Simulation summary

amorphous InGaZnO4 with a low mass density of 5.53 g cm⁻³, O atom (bonded to 1 In, 1 Ga and 1 Zn; 3.85 Å from the defect) at an O vacancy holding two H (charge +2; as one H on metal and a hydroxyl; the missing O was bonded to 1 In and 2 Ga; nearest metals Ga at 1.7 Å, In at 2.2 Å, Ga at 2.5 Å, Zn at 3.0 Å and Ga at 3.5 Å) | r²SCAN (remark: such values missed their lab check; a learned potential made the glass) | ¹⁷O quadrupole coupling constant (C_Q) 5.69 MHz | quadrupole asymmetry parameter η 0.81